Relaxed structures from a DFT study of these cases:
- C on O's site with added H near the interface of amorphous Al2O3 on amorphous InGa3Zn2O8
- C on O's site near the interface of amorphous Al2O3 on amorphous InGa3Zn2O8

They can include metastable forms and reference structures, such as a clean host or a free molecule. Learned potentials proposed many of the starting structures, and made any amorphous part.

A periodic cell (Al52CGa30HIn10O157Zn20, charge +7), relaxed in r2SCAN:
271
Lattice="11 0 0 0 11 0 0 0 25.3497" pbc="T T T"
Ga 8.219 3.842 0.225
O 7.764 9.386 0.23
O 0.261 9.879 0.316
In 2.453 3.857 0.401
O 5.419 7.106 0.404
Zn 7.184 0.258 0.579
Zn 3.579 0.714 0.739
Ga 5.484 5.215 0.93
Ga 9.517 9.141 0.892
O 8.785 5.466 1.045
Ga 3.398 7.252 0.983
O 5.85 3.252 1.214
O 3.622 5.393 1.195
In 10.857 6.172 1.197
O 1.486 7.679 1.209
O 2.995 2.331 1.733
O 8.95 2.874 1.657
Zn 10.894 2.88 1.717
O 0.353 1.018 1.775
Zn 1.495 9.604 1.867
O 3.228 10.338 2.031
O 8.994 10.507 2.17
O 6.265 0.441 2.303
O 9.793 7.786 2.267
O 0.554 4.533 2.445
Zn 8.152 6.536 2.575
Ga 6.177 2.209 2.659
O 6.004 5.593 2.74
O 3.941 7.83 2.743
O 7.119 8.118 2.936
Ga 10.315 0.332 3.118
Zn 8.683 3.982 3.152
Ga 5.586 7.319 3.412
Ga 2.935 2.036 3.494
In 7.339 10.079 3.488
O 0.413 9.795 3.567
Ga 3.945 10.022 3.639
O 4.735 2.648 3.899
Zn 4.75 4.689 3.859
Ga 10.595 8.087 3.877
O 7.403 2.675 3.979
Ga 1.156 4.893 4.13
O 0.891 6.809 4.054
O 8.75 5.525 4.196
Zn 2.773 7.194 4.241
O 10.247 1.713 4.396
O 2.978 0.504 4.543
O 1.811 2.985 4.597
O 3.077 5.271 4.616
O 5.52 9.838 4.565
O 8.651 10.802 4.966
O 3.112 8.92 5.062
Zn 1.542 10.05 5.068
Ga 8.485 1.705 5.179
O 5.309 7.184 5.273
Ga 5.671 2.655 5.544
O 5.951 4.457 5.626
O 10.031 8.262 5.592
Zn 0.538 1.909 5.752
O 6.776 1.304 6.024
O 0.684 4.889 5.98
Ga 4.767 8.826 6.027
In 7.915 5.279 6.085
In 2.607 4.006 6.401
O 8.781 3.089 6.5
Zn 10.983 6.763 6.489
Zn 3.05 0.814 6.6
Zn 5 5.865 6.67
In 9.201 9.733 6.71
O 4.25 2.437 6.839
O 1.304 10.793 6.788
O 4.6 10.567 7.073
Ga 6.421 0.004 7.21
Zn 10.347 4.214 7.191
O 1.485 7.715 7.23
O 1.483 2.45 7.35
O 9.442 5.914 7.329
O 7.205 9.364 7.3
O 3.506 5.236 7.785
O 6.617 5.976 7.788
O 4.592 8.151 7.83
O 9.279 0.412 7.991
Ga 1.244 9.363 7.959
Zn 2.925 7.117 8.279
In 8.459 2.272 8.474
Ga 4.803 2.093 8.641
O 10.47 9.186 8.587
O 6.485 1.251 8.664
In 6.535 7.938 8.801
Ga 4.203 9.963 8.85
O 10.275 3.389 8.974
Ga 0.909 2.567 9.128
O 3.684 0.825 9.278
Ga 6.401 4.944 9.332
O 2.495 9.422 9.315
O 5.011 3.689 9.472
O 7.797 3.872 9.62
Ga 3.466 4.639 9.718
Ga 10.072 10.856 9.656
O 0.625 0.869 9.793
O 8.255 7.506 9.881
O 5.706 9.693 9.942
Ga 10.003 7.941 9.95
O 1.848 3.86 10.061
O 3.08 6.464 10.09
O 5.83 6.373 10.346
Zn 6.777 0.379 10.442
O 10.844 6.375 10.421
O 8.721 0.964 10.533
In 9.467 4.764 10.528
Zn 2.332 0.421 10.613
H 2.912 9.305 10.899
O 10.09 9.482 11.083
In 1.59 5.727 11.487
Ga 4.39 6.641 11.603
Zn 7.42 7.001 11.592
O 3.082 9.814 11.746
O 5.704 0.841 11.941
O 3.769 4.827 11.863
Ga 9.431 1.721 12.049
O 10.157 3.385 12.001
O 8.155 5.29 12.093
Zn 5.18 9.949 12.157
O 2.181 1.414 12.284
O 5.554 7.928 12.403
O 0.039 0.827 12.63
O 2.843 7.118 12.614
C 1.084 1.578 12.829
Ga 9.794 9.129 12.876
O 8.263 8.117 13.005
Ga 2.24 8.758 13.014
O 0.418 5.491 13.207
O 0.468 8.309 13.309
Ga 6.341 1.716 13.4
O 8.257 1.401 13.455
O 6.237 3.566 13.469
Zn 4.292 4.137 13.552
Al 7.759 4.524 13.602
O 0.962 2.579 13.68
Al 10.764 3.938 13.679
Ga 6.66 8.323 13.9
O 6.217 10.096 13.993
Al 0.494 6.829 14.359
O 9.202 3.9 14.513
O 9.676 10.018 14.497
O 3.014 9.062 14.68
O 7.316 5.804 14.751
Ga 9.179 0.736 14.957
O 4.139 5.661 15.023
O 5.499 1.464 15.118
O 2.042 0.818 15.284
O 3.199 3.326 15.302
O 1.948 6.633 15.285
Al 3.622 7.428 15.298
O 5.586 7.617 15.29
O 10.129 7.123 15.407
Al 1.297 2.328 15.618
O 0.671 4.09 15.568
Al 6.146 10.876 15.557
Al 2.402 4.932 15.747
Al 5.778 5.758 15.724
Al 2.059 10.199 15.66
O 10.395 1.821 15.839
Al 8.531 6.47 15.935
Al 9.871 8.876 15.902
O 7.824 0.184 16.116
O 8.142 8.276 16.093
Al 4.642 2.67 16.174
O 0.544 9.471 16.223
Al 9.665 3.457 16.331
O 5.735 4.086 16.5
O 5.465 9.73 16.678
Al 6.529 8.256 16.844
O 8.865 5.018 16.904
O 8.036 2.684 16.994
O 3.781 7.659 17.123
O 6.724 6.373 17.189
O 2.754 10.265 17.341
Al 7.259 4.203 17.418
O 2.481 5.129 17.518
O 1.511 2.392 17.586
Al 7.856 1.078 17.665
O 4.226 1.851 17.676
Al 4.149 9.287 17.748
Al 0.929 9.495 17.979
Al 2.629 1.029 18.126
O 10.349 3.393 18.14
Al 2.725 6.75 18.252
O 10.164 9.022 18.349
Al 1.145 4.212 18.365
O 1.388 7.87 18.397
O 6.433 0.483 18.457
O 9.359 0.728 18.509
Al 10.881 1.713 18.527
O 0.907 0.159 18.618
O 0.113 5.648 18.597
O 6.788 8.465 18.57
Al 9.451 4.946 18.977
Al 7.22 6.748 18.98
O 8.958 6.736 19.046
O 7.51 4.604 19.104
Al 10.69 7.33 19.067
Al 5.092 1.404 19.311
O 4.53 9.382 19.429
Al 9.432 10.216 19.474
Al 6.319 9.867 19.684
O 3.336 0.822 19.756
O 3.505 6.627 19.823
O 1.898 4.132 20.049
O 5.996 6.261 20.132
O 0.474 1.873 20.221
O 5.982 2.716 20.203
O 7.958 10.168 20.329
Al 6.171 4.501 20.539
Al 0.961 0.136 20.551
O 1.989 9.674 20.553
O 5.582 0.284 20.737
O 9.806 4.636 20.698
O 0.089 7.398 20.783
Al 3.717 10.262 20.836
Al 2.94 5.346 20.869
O 10.421 10.336 20.875
Al 4.965 7.443 20.994
Al 1.301 2.961 21.273
O 6.241 8.709 21.278
O 4.383 4.455 21.415
Al 1.649 8.116 21.546
Al 6.629 1.589 21.571
Al 0.054 5.738 21.623
O 3.59 8.408 21.815
O 1.845 6.234 21.932
O 8.281 2.302 21.961
O 7.186 4.793 22.031
Al 7.613 9.589 21.973
Al 8.851 4.134 22.125
O 0.994 0.406 22.331
O 2.665 2.389 22.282
O 0.479 3.979 22.415
O 3.85 10.897 22.598
Al 4.147 3.239 22.664
Al 10.605 10.182 22.677
O 7.082 0.105 22.842
O 5.095 6.668 22.783
O 9.089 9.026 22.776
O 5.598 2.259 22.891
O 9.776 5.894 22.879
Al 2.451 0.807 23.123
O 0.815 8.817 23.059
Al 6.528 5.795 23.335
Al 4.184 8.054 23.456
Al 5.379 10.915 23.522
Al 8.674 1.647 23.581
Al 9.25 7.414 23.558
O 9.276 3.531 23.924
O 9.996 0.505 23.977
O 7.533 7.13 23.953
O 5.439 9.194 24.047
Al 0.028 3.964 24.085
O 4.051 3.441 24.426
O 2.896 7.994 24.629
O 6.536 4.603 24.708
O 2.132 0.541 24.795
Al 5.715 2.615 24.78
Al 1.059 8.366 24.79
O 7.515 1.983 24.902
O 5.22 0.825 25.046
O 0.898 5.168 25.022
O 10.263 7.7 24.993
Al 6.582 8.22 25.012
O 0.572 2.617 25.11
Al 0.417 0.749 25.295

A periodic cell (Al52CGa30HIn10O157Zn20, charge +7), relaxed in r2SCAN:
271
Lattice="11 0 0 0 11 0 0 0 25.3497" pbc="T T T"
Ga 8.212 3.857 0.208
O 7.758 9.388 0.233
O 0.251 9.909 0.308
In 2.439 3.88 0.395
O 5.426 7.11 0.403
Zn 7.223 0.284 0.56
Zn 3.594 0.705 0.722
Ga 5.464 5.213 0.918
Ga 9.513 9.147 0.88
O 8.8 5.469 1.005
Ga 3.394 7.272 0.97
In 10.855 6.199 1.139
O 5.832 3.245 1.202
O 3.61 5.415 1.19
O 1.483 7.711 1.184
O 8.921 2.845 1.619
O 3.038 2.337 1.696
Zn 10.857 2.914 1.677
O 0.385 1.06 1.75
Zn 1.472 9.622 1.861
O 3.195 10.363 2.031
O 8.965 10.533 2.143
O 6.21 0.391 2.242
O 0.637 4.555 2.292
O 9.777 7.785 2.25
Ga 6.008 2.143 2.623
Zn 8.167 6.466 2.572
O 5.98 5.563 2.735
O 3.939 7.851 2.729
Ga 10.3 0.387 3.049
O 7.138 8.049 2.978
Zn 8.598 3.808 3.178
Ga 2.809 1.995 3.438
Ga 5.569 7.29 3.396
In 7.291 10.033 3.421
O 0.355 9.827 3.539
Ga 3.885 10.02 3.644
Zn 4.746 4.628 3.85
Ga 10.604 8.093 3.85
O 4.631 2.587 3.912
O 7.224 2.538 3.99
Ga 1.195 4.925 3.988
O 0.913 6.818 3.959
O 10.053 1.793 4.233
O 8.717 5.383 4.156
Zn 2.78 7.21 4.243
O 1.717 3.035 4.447
O 2.891 0.5 4.529
O 5.477 9.849 4.537
O 3.089 5.28 4.608
O 8.545 10.717 4.985
Ga 8.377 1.581 5.104
O 3.034 8.937 5.06
Zn 1.446 10.13 5.054
O 5.242 7.179 5.248
Ga 5.602 2.558 5.542
Zn 10.921 2.858 5.649
O 5.908 4.37 5.627
O 10.055 8.169 5.577
O 0.528 4.766 5.779
In 7.937 5.094 6.043
Ga 4.71 8.827 6.002
O 6.799 1.357 6.289
O 8.893 3.014 6.323
In 2.512 3.983 6.285
Zn 10.896 6.517 6.408
Zn 2.814 0.839 6.561
Zn 4.94 5.842 6.613
In 9.048 9.562 6.667
O 4.158 2.389 6.844
O 1.233 10.633 6.85
O 1.375 2.369 7.116
O 4.521 10.534 7.051
O 7.054 9.227 7.24
O 9.272 5.984 7.329
O 1.343 7.418 7.329
Ga 6.347 10.915 7.354
O 3.385 5.221 7.731
O 6.561 5.834 7.745
O 4.421 8.039 7.777
Ga 1.099 9.129 7.835
O 8.972 0.268 8.093
In 8.316 2.227 8.173
Zn 2.798 7.096 8.511
O 10.301 9.111 8.479
Ga 4.664 1.976 8.631
O 6.373 1.175 8.819
Ga 0.794 2.491 8.809
Zn 9.609 4.979 8.85
In 6.361 7.796 8.788
Ga 4.024 9.812 8.756
O 10.104 3.115 9.076
O 2.319 9.25 9.249
O 3.6 0.685 9.326
Ga 6.231 4.833 9.261
O 4.829 3.571 9.53
O 7.698 3.775 9.521
Ga 3.313 4.628 9.513
Ga 9.895 10.769 9.615
O 5.58 9.559 9.735
O 0.581 0.839 9.817
Ga 9.807 7.864 9.807
O 1.775 3.649 9.921
O 8.057 7.435 9.92
O 10.561 6.225 10.043
O 5.346 6.213 10.064
O 2.72 6.2 10.362
Zn 2.229 10.903 10.5
Zn 6.095 0.148 10.552
O 9.204 1.065 10.921
O 10.053 9.399 10.959
In 0.946 5.243 11.161
Ga 10.903 1.65 11.42
In 8.48 3.034 11.371
H 4.649 4 11.62
Ga 4.367 6.49 11.702
Zn 7.641 6.715 11.668
O 3.167 10.006 11.896
O 5.776 1.228 12.003
O 10.552 3.347 12.007
O 4.024 4.6 12.057
O 8.059 4.875 12.154
O 5.908 7.282 12.349
O 1.335 0.994 12.392
Ga 9.815 9.094 12.767
Ga 2.376 8.772 12.916
Zn 4.461 10.984 12.874
O 3.328 1.81 12.996
C 2.088 1.877 13.024
O 8.294 8.112 13.005
O 0.497 5.502 13.15
O 3.304 7.205 13.056
O 0.559 8.311 13.133
O 8.26 1.825 13.442
Ga 6.425 1.879 13.581
O 1.489 2.863 13.614
Ga 6.524 8.37 13.664
O 6.174 3.68 13.752
Al 10.966 3.936 13.788
Al 7.771 4.492 13.835
Zn 4.195 3.983 13.874
O 6.027 10.162 13.911
Al 0.567 6.884 14.246
O 9.739 10.171 14.284
O 9.358 4.059 14.541
O 2.957 9.148 14.692
Ga 9.195 0.908 14.777
O 7.375 5.841 14.845
O 4.136 5.637 15.15
Al 3.62 7.438 15.06
O 2.018 0.863 15.231
O 5.479 1.476 15.204
O 10.156 7.229 15.233
O 5.617 7.661 15.199
O 1.931 6.659 15.282
O 3.211 3.333 15.547
Al 6.178 10.885 15.536
O 0.74 4.127 15.582
O 10.474 1.94 15.651
Al 1.421 2.388 15.736
Al 9.859 8.986 15.685
Al 2 10.248 15.654
Al 2.44 5.021 15.839
Al 5.795 5.822 15.762
Al 8.625 6.554 15.921
O 7.883 0.252 15.981
O 8.219 8.352 16.113
O 0.449 9.583 16.235
Al 4.702 2.702 16.331
Al 9.754 3.539 16.328
O 5.777 4.124 16.59
O 5.499 9.761 16.645
Al 6.559 8.293 16.79
O 8.117 2.741 16.908
O 8.931 5.105 16.928
O 3.799 7.693 17.043
O 6.729 6.452 17.209
O 2.738 10.319 17.319
Al 7.337 4.247 17.419
Al 7.91 1.123 17.579
O 1.533 2.389 17.622
O 2.471 5.19 17.59
Al 4.142 9.313 17.671
O 4.225 1.855 17.769
Al 0.886 9.525 17.992
O 10.399 3.429 18.128
Al 2.631 1.019 18.201
Al 2.774 6.837 18.232
O 6.484 0.565 18.395
Al 1.144 4.284 18.428
O 1.402 7.91 18.384
O 9.391 0.772 18.465
O 6.814 8.548 18.527
O 10.201 9.062 18.495
Al 10.909 1.753 18.569
O 0.1 5.7 18.637
O 0.919 0.185 18.658
Al 9.446 5.006 19.01
Al 7.228 6.861 18.975
O 7.567 4.576 19.109
O 8.952 6.784 19.101
Al 10.692 7.386 19.113
Al 5.121 1.424 19.331
O 4.53 9.455 19.36
Al 9.443 10.29 19.502
Al 6.327 9.91 19.645
O 3.323 0.839 19.828
O 3.543 6.675 19.815
O 1.917 4.166 20.072
O 6.034 6.282 20.109
O 0.489 1.913 20.248
O 5.995 2.743 20.211
O 7.955 10.227 20.318
Al 6.21 4.523 20.518
Al 0.978 0.166 20.581
O 1.977 9.683 20.569
O 5.616 0.308 20.705
O 9.831 4.653 20.709
O 0.099 7.419 20.823
Al 3.714 10.255 20.824
Al 2.97 5.39 20.858
O 10.404 10.438 20.916
Al 4.989 7.447 20.986
O 6.253 8.727 21.233
Al 1.335 2.988 21.293
O 4.407 4.494 21.399
Al 6.646 1.612 21.569
Al 0.081 5.755 21.639
Al 1.655 8.139 21.557
O 3.618 8.438 21.795
O 1.879 6.267 21.932
Al 7.618 9.615 21.948
O 8.297 2.321 21.951
O 7.203 4.815 22.025
Al 8.863 4.153 22.12
O 2.695 2.417 22.29
O 1.021 0.438 22.354
O 0.506 4.012 22.414
O 3.877 10.909 22.582
Al 4.17 3.284 22.655
Al 10.609 10.22 22.692
O 7.079 0.119 22.829
O 5.11 6.687 22.77
O 9.088 9.048 22.764
O 5.614 2.298 22.88
O 9.791 5.906 22.888
Al 2.49 0.831 23.12
O 0.823 8.853 23.061
Al 6.537 5.806 23.33
Al 4.193 8.072 23.44
Al 9.253 7.435 23.538
Al 5.392 10.915 23.516
Al 8.692 1.681 23.573
O 9.284 3.546 23.913
O 7.54 7.14 23.943
O 10.001 0.532 23.977
O 5.452 9.198 24.036
Al 0.032 4.002 24.071
O 4.061 3.484 24.417
O 2.907 8.018 24.614
O 6.537 4.614 24.706
O 2.147 0.553 24.785
Al 5.71 2.627 24.76
Al 1.067 8.399 24.782
O 7.514 1.997 24.879
O 5.218 0.842 25.019
O 0.918 5.216 24.965
O 10.263 7.733 24.974
Al 6.586 8.221 25.005
O 0.577 2.647 25.086
Al 0.435 0.778 25.273

A periodic cell (Al52CGa30HIn10O157Zn20, charge +6, net moment 1 μB), relaxed in r2SCAN:
271
Lattice="11 0 0 0 11 0 0 0 25.3497" pbc="T T T"
Ga 8.172 3.888 0.123
O 7.755 9.403 0.217
O 0.229 9.929 0.295
In 2.47 3.959 0.407
Zn 7.197 0.27 0.611
O 5.494 7.18 0.571
Zn 3.544 0.764 0.763
Ga 9.504 9.163 0.909
Ga 5.477 5.266 1.001
Ga 3.447 7.378 0.973
O 8.857 5.455 1.088
O 5.782 3.269 1.208
O 3.626 5.497 1.165
O 1.519 7.784 1.178
In 10.989 6.271 1.264
O 9.121 3.24 1.57
O 2.928 2.382 1.72
Zn 0.068 2.92 1.718
O 0.27 1.045 1.769
O 3.257 10.209 1.829
Zn 1.431 9.721 1.889
O 8.942 10.6 2.113
O 6.198 0.459 2.281
O 9.805 7.814 2.283
O 0.718 4.577 2.359
Ga 6.041 2.227 2.672
O 6.029 5.61 2.797
Zn 8.216 6.466 2.768
O 3.947 7.859 2.757
O 7.211 8.086 2.995
Ga 10.213 0.431 3.18
Zn 8.865 3.769 3.38
Ga 5.606 7.383 3.405
In 7.317 10.088 3.447
Ga 2.859 2.122 3.507
Ga 3.917 10.003 3.503
O 0.351 9.901 3.582
O 7.366 2.637 3.865
O 4.664 2.717 3.916
O 0.919 6.841 3.863
Ga 10.638 8.149 3.908
Zn 4.824 4.759 4.01
Ga 1.237 4.945 4.081
O 10.027 2.037 4.207
O 3.009 0.5 4.293
O 8.801 5.408 4.289
Zn 2.771 7.242 4.285
O 5.496 9.746 4.422
O 1.741 3.048 4.6
O 3.089 5.322 4.69
O 8.739 10.857 4.853
O 3.037 8.995 5.001
Zn 1.608 10.345 5.005
Ga 8.333 1.692 5.156
O 5.223 7.189 5.243
Ga 5.44 2.585 5.63
O 9.906 8.158 5.556
O 5.948 4.355 5.733
Zn 10.869 2.934 5.831
O 0.511 4.844 5.823
O 6.645 1.251 5.947
Ga 4.681 8.871 5.956
In 7.978 5.113 6.191
O 8.833 3.008 6.472
In 2.461 4.073 6.46
Zn 10.837 6.587 6.491
In 9.172 9.745 6.635
Zn 4.954 5.894 6.662
O 1.103 10.765 6.761
O 4.028 2.476 6.866
O 4.559 10.53 6.965
Zn 2.577 0.981 7.096
O 1.37 7.612 7.06
Ga 6.327 10.997 7.239
O 7.196 9.387 7.281
O 1.214 2.569 7.39
O 9.372 5.893 7.487
O 6.596 6.006 7.72
O 3.428 5.328 7.803
O 4.489 8.125 7.755
Ga 1.093 9.251 7.782
O 9.227 0.455 7.923
Zn 2.781 7.203 8.25
O 10.321 9.152 8.431
In 8.387 2.298 8.452
O 6.359 1.327 8.612
Ga 4.663 2.138 8.683
Ga 4.097 9.887 8.724
In 6.411 7.941 8.776
O 3.464 0.793 8.934
O 2.345 9.418 9.122
Ga 0.742 2.572 9.156
Ga 6.3 4.969 9.242
Zn 9.474 5.11 9.199
O 4.894 3.736 9.476
O 7.776 4.011 9.513
O 10.118 3.245 9.616
Ga 9.959 10.935 9.605
Ga 3.542 5.024 9.771
Ga 9.722 7.997 9.774
O 5.652 9.732 9.776
O 0.556 0.874 9.9
O 8.031 7.337 9.921
O 1.852 3.911 10.024
O 5.261 6.329 9.993
O 2.654 6.685 10.107
O 10.506 6.42 10.254
Zn 2.255 0.069 10.411
Zn 6.733 0.303 10.367
O 8.568 1.055 10.408
H 2.293 3.296 10.678
O 9.816 9.522 10.872
O 3.039 2.032 11.173
In 1.2 6.037 11.339
In 9.184 2.686 11.547
Zn 8.114 6.501 11.712
Ga 4.585 6.705 11.734
O 3.286 10.1 11.734
O 3.611 5.08 11.783
O 5.842 0.965 11.915
O 8.617 4.607 12.218
C 2.909 1.93 12.423
O 6.279 6.934 12.426
Zn 4.994 10.32 12.397
Ga 10.142 9.248 12.671
O 0.777 10.385 12.717
O 0.688 7.906 12.812
Ga 2.27 9.051 12.825
O 10.905 2.442 12.882
O 3.599 7.629 12.979
O 8.67 7.977 12.999
Ga 1.238 1.099 13.083
O 0.398 5.339 13.108
O 3.746 2.381 13.249
Zn 4.426 4.237 13.248
Ga 6.31 1.862 13.395
O 8.219 1.83 13.492
O 6.25 3.687 13.554
Ga 6.896 8.126 13.68
Al 7.874 4.333 13.779
O 6.285 9.898 13.837
Al 10.87 3.884 13.898
Al 0.574 6.753 14.178
O 9.608 10.118 14.293
O 2.819 9.189 14.662
Ga 9.178 0.882 14.792
O 9.346 4.021 14.762
O 7.45 5.742 14.781
O 4.187 5.542 14.902
Al 3.651 7.482 14.863
O 1.684 0.913 14.962
O 5.553 1.377 15.115
O 2.027 6.566 15.081
O 5.663 7.561 15.154
O 0.948 3.984 15.303
O 10.256 7.162 15.271
Al 6.251 10.774 15.396
Al 5.811 5.735 15.616
Al 9.794 8.923 15.604
Al 1.889 10.298 15.582
O 3.192 3.193 15.705
Al 2.588 4.923 15.668
Al 8.717 6.417 15.85
O 10.346 1.863 15.898
Al 1.54 2.409 15.865
O 7.884 0.199 16.024
O 8.201 8.188 16.057
Al 4.754 2.599 16.223
O 0.357 9.628 16.204
Al 9.547 3.39 16.483
O 5.763 4.066 16.463
O 5.528 9.709 16.568
Al 6.523 8.176 16.745
O 3.721 7.733 16.92
O 8.879 5.07 17.027
O 7.963 2.733 17.107
O 6.625 6.324 17.203
O 2.789 10.476 17.154
O 2.363 5.208 17.434
Al 7.196 4.322 17.463
Al 4.115 9.341 17.549
Al 7.874 1.052 17.608
O 4.298 1.819 17.747
O 1.54 2.322 17.658
Al 0.718 9.536 17.944
O 10.426 3.429 18.14
Al 2.653 6.862 18.05
Al 2.681 1.013 18.21
O 1.316 7.96 18.305
O 6.474 0.449 18.445
Al 1.113 4.341 18.412
O 9.366 0.779 18.526
O 6.769 8.474 18.492
O 10.094 9.07 18.508
Al 10.914 1.721 18.555
O 0.058 5.737 18.632
O 0.928 0.136 18.664
Al 9.403 5.032 19.011
Al 7.174 6.773 18.974
O 8.902 6.792 19.147
Al 10.625 7.409 19.124
O 7.465 4.675 19.157
Al 5.144 1.421 19.321
O 4.483 9.319 19.327
O 3.419 6.698 19.642
Al 6.346 9.899 19.601
Al 9.411 10.306 19.551
O 3.344 0.833 19.815
O 1.896 4.193 20.035
O 5.89 6.326 20.093
O 0.513 1.899 20.236
O 5.992 2.731 20.223
O 7.929 10.216 20.357
Al 4.814 7.704 20.504
Al 0.974 0.157 20.604
Al 6.116 4.562 20.558
O 2.014 9.711 20.628
O 5.55 0.266 20.7
O 9.811 4.642 20.699
Al 2.958 5.443 20.794
O 0.087 7.442 20.813
Al 3.742 10.32 20.847
O 10.407 10.419 20.933
O 6.189 8.726 21.174
Al 1.333 3.009 21.277
O 4.359 4.498 21.343
Al 6.597 1.603 21.606
Al 0.069 5.766 21.634
Al 1.641 8.153 21.567
O 3.631 8.35 21.747
O 1.867 6.28 21.894
O 8.261 2.315 21.968
O 7.174 4.843 22.023
Al 7.538 9.586 21.969
Al 8.824 4.156 22.101
O 2.696 2.427 22.268
O 0.997 0.453 22.373
O 0.513 4.032 22.414
O 3.849 10.906 22.612
Al 4.147 3.337 22.664
Al 10.578 10.224 22.714
O 6.999 0.115 22.83
O 9.041 9.053 22.772
O 5.611 2.374 22.895
O 9.788 5.929 22.876
Al 2.466 0.858 23.14
O 4.996 6.466 23.12
O 0.79 8.851 23.066
Al 6.532 5.799 23.376
Al 4.203 7.96 23.392
Al 8.678 1.699 23.59
Al 9.264 7.45 23.564
Al 5.346 10.853 23.573
O 9.271 3.574 23.885
O 9.966 0.54 23.975
O 7.562 7.118 23.987
O 5.462 9.131 23.986
Al 0.031 4.021 24.082
O 4.033 3.475 24.426
O 2.918 8.059 24.585
O 2.116 0.588 24.8
Al 5.671 2.627 24.79
O 6.574 4.631 24.76
Al 1.086 8.432 24.797
O 7.53 2.018 24.937
O 5.199 0.842 25.032
O 0.893 5.227 25.01
O 10.264 7.726 25.009
Al 6.588 8.212 25.023
O 0.551 2.651 25.077
Al 0.395 0.792 25.285
